DFT results

1. amorphous Si3N4 with 4.3 NH2 and 4.3 NH per nm², surface N atom (bonded to N and 2 Si; 4.0 Å below the adsorbate-free surface's top heavy atom) beside reacted XeF2 (split into Xe (with no bond to the surface) and 2 × F (on Si)), coverage 0.86 per nm²: r2SCAN ΔSCF on r2SCAN+rVV10 geometries (remark: its lab check passed, but had no case like this; one small patch, and a learned potential made the glass; the surface is metastable, as it has a lower form; other products may be lower) N 1s core ionization energy (relative to the vacuum level of the surface with no adsorbate, calibrated using one experimental peak) 402.13 eV, XPS chemical shift of N 1s from the substrate component 1.11 eV, initial-state N 1s chemical shift referenced to the substrate signal 1.32 eV, core-hole screening contribution to the N 1s BE shift relative to the substrate signal -0.21 eV
2. amorphous SiO2 with 4.1 OH per nm², N atom (in a molecule with no bond to the surface; bonded to 2 H and C; accepting an H bond from O) of intact adsorbed aniline, coverage 0.69 per nm²: PBEsol ΔSCF on r2SCAN+rVV10 geometries (remark: its lab check passed, but had no case like this; one small patch, and a learned potential made the glass; the surface is metastable, as it has a lower form) N 1s core ionization energy (relative to the vacuum level of the surface with no adsorbate, calibrated using one experimental peak) 405.28 eV